At the r2SCAN+rVV10 level, a single Ru atom adsorbed on Au(111) shows a distance to the nearest Au atom (at the easiest hop's saddle) of 2.57 Å, a height above the clean surface's outermost atom (at the easiest hop's saddle) of 1.84 Å, a Bader charge (at the easiest hop's saddle) of 0.45 e and a magnitude of its Hirshfeld spin moment (at the easiest hop's saddle) of 2.81 μB.